First-principles data

B2GP-PLYP-D3(BJ)//ωB97X-D3(BJ) run on gas-phase dissociative electron attachment e⁻ + GeMeCl2 → GeMeCl + Cl⁻ (remark: not checked against measurements) finished: thermochemical reaction threshold ΔE(0 K) = -0.90 eV
PBE0-D3(BJ)//ωB97X-D3(BJ) run on gas-phase dissociative electron attachment e⁻ + Cu(acac)(CO) → Cu(acac)⁻ + CO, acac: acetylacetonato (remark: not checked against measurements) finished: thermochemical reaction threshold ΔE(0 K) = 1.23 eV
CCSD(T)//ωB97X-D3(BJ) run on gas-phase Hf(OH)2⁺ production via e⁻ + Hf(OH)3 → Hf(OH)2⁺ + OH + 2e⁻ (remark: not checked against measurements) finished: thermochemical reaction threshold ΔE(0 K) = 12.07 eV
B2GP-PLYP-D3(BJ)//ωB97X-D3(BJ) run on electron-induced loss of a singly charged oxygen cation from gas-phase Co(O)H leaving neutral CoH and 2 free electrons (remark: not checked against measurements; spin-contaminated; an electronic state is unsure) finished: thermochemical reaction threshold ΔE(0 K) = 18.28 eV
r2SCAN-D4//ωB97X-D3(BJ) run on the gas-phase dissociative ionization e⁻ + RhMeCl → RhMe⁺ + Cl + 2 e⁻ (remark: not checked against measurements) finished: thermochemical reaction threshold ΔE(0 K) = 11.45 eV
PBE0-D3(BJ)//ωB97X-D3(BJ) run on gas-phase ScCl2⁺ production via e⁻ + ScCl2(NCO) → ScCl2⁺ + NCO + 2e⁻ (remark: not checked against measurements) finished: thermochemical reaction threshold ΔE(0 K) = 12.27 eV
PBE0-D3(BJ)//ωB97X-D3(BJ) run on the gas-phase dissociative ionization e⁻ + Hf(MeCp)2Me(OMe) → Hf(MeCp)2(OMe) + CH3⁺ + 2 e⁻ (remark: not checked against measurements) finished: thermochemical reaction threshold ΔE(0 K) = 12.68 eV
ωB97M-V//ωB97X-D3(BJ) run on reaction Nb(OH)(g) + e⁻ → Nb⁺(g) + OH⁻(g) + e⁻ (remark: not checked against measurements; an atom's spin-orbit lowering may be too small) finished: thermochemical reaction threshold ΔE(0 K) = 9.59 eV
CCSD(T)//ωB97X-D3(BJ) run on e + NbF → Nb+ + F- + e (ion-pair production, gas phase) (remark: not checked against measurements; an atom's spin-orbit lowering may be too small) finished: thermochemical reaction threshold ΔE(0 K) = 9.32 eV
r2SCAN-D4//ωB97X-D3(BJ) run on gas-phase dissociative ionization e⁻ + PMe2(OSiMe3) → PMe(OSiMe3)⁺ + CH3 + 2 e⁻ (remark: not checked against measurements) finished: thermochemical reaction threshold ΔE(0 K) = 9.70 eV
ωB97M-V//ωB97X-D3(BJ) run on gas-phase Cr(OH)⁺ production via e⁻ + Cr(OH)2 → Cr(OH)⁺ + OH + 2e⁻ (remark: not checked against measurements) finished: thermochemical reaction threshold ΔE(0 K) = 11.59 eV
B2GP-PLYP-D3(BJ)//ωB97X-D3(BJ) run on gas-phase dissociative ionization e⁻ + GaHMeCl → GaHCl + CH3⁺ + 2 e⁻ (remark: not checked against measurements) finished: thermochemical reaction threshold ΔE(0 K) = 12.93 eV
B2GP-PLYP-D3(BJ)//ωB97X-D3(BJ) run on gas-phase dissociative electron attachment e⁻ + BH2(vinyl) → BH(vinyl)⁻ (rearranged) + H (remark: not checked against measurements) finished: thermochemical reaction threshold ΔE(0 K) = 2.16 eV
PBE0-D3(BJ)//ωB97X-D3(BJ) run on gas-phase dissociative ionization e⁻ + RhMe → Rh + CH3⁺ + 2 e⁻ (remark: not checked against measurements; a ground state's spin is unsure; an atom's spin-orbit lowering may be too small) finished: thermochemical reaction threshold ΔE(0 K) = 12.32 eV
r2SCAN-D4//ωB97X-D3(BJ) run on electron-impact ion-pair formation from gas-phase SiH3(NSi2H6) giving SiH2(NSi2H6)⁺ and H⁻ (remark: not checked against measurements) finished: thermochemical reaction threshold ΔE(0 K) = 9.78 eV
ωB97M-V//ωB97X-D3(BJ) run on gas-phase ion-pair formation e⁻ + Zr(MeCp)Me(OMe) → Zr(MeCp)(OMe)⁺ + CH3⁻ + e⁻ (remark: not checked against measurements) finished: thermochemical reaction threshold ΔE(0 K) = 8.51 eV